Q: What does PBEsol+DMFT give for monoclinic PtV₂S₄Se₂ (#12) (constrained to the PtNb₂S₄Se₂ lattice)?
A: The largest long-lived d-shell local moment in the paramagnetic state is 0.094 μ_B, the maximum instantaneous local moment of a d shell is 1.768 μ_B and the quasiparticle mass enhancement 1/Z is 1.118.